Computed values

r2SCAN+SOC predicts that hexagonal ordered W0.25Mo0.75N [P63mc] (at a pressure of 2.5 GPa) has a density of electronic states g(E) within roughly 0.4 eV on either side of the Fermi level of 0.368 states/eV per atom.
PBE gives orthorhombic ordered W0.5Mo0.5 [Cmmm] (uniaxially strained by +1.6% along [001]) (remark: doubtful) an elastic strain energy of 4.049 meV atom⁻¹.
PBE+D3(BJ) predicts that trigonal AlBN2 [P-3m1] (at a pressure of 1 GPa) has an average volume per atom of 11.8 Å^3/atom.
LDA predicts that monoclinic ordered Si0.375Ge0.625 [Cm] ((001) in-plane biaxial strain of +1%) has an elastic strain energy of 2.247 meV atom⁻¹ and a mean in-plane normal stress in the tension-positive convention of 1.697 GPa.
MEAM (force field) gives orthorhombic FeCoNi2 [Pmm2] (uniaxially strained by +1% along [001]) an elastic strain energy of 0.617 meV atom⁻¹ and a longitudinal stress in uniaxial tension (+) or compression (−) of 1.732 GPa.
rVV10 gives monoclinic ordered Sc2Se0.5Te2.5 [Cm] a formation enthalpy of -1.10 eV atom⁻¹.
MS2 gives Cu3Au-type Nb3Si a density of electronic states g(E) within roughly 0.2 eV on either side of the Fermi level of 0.977 states/eV per atom and an average band velocity magnitude at E_F of 3.384 10⁵ m/s.
LDA gives 3R-WS2 [R3m] (at 1.5 GPa) a lowest Γ-point phonon frequency excluding acoustic modes (imaginary reported as negative) of 303.7 1/cm.